When initially clean rutile GeO₂(110) with 0.9 adsorbed HF molecules per nm² (1.07 nm² cell) is calculated with r2SCAN+rVV10 (remark: from a provisional projection; sensitive to the slab's thickness), the mean F-Ge ICOHP for added F bonded to 1 Ge is -6.88 eV and the mean F-Ge bond order (ICOBI) for added F bonded to 1 Ge is 0.57.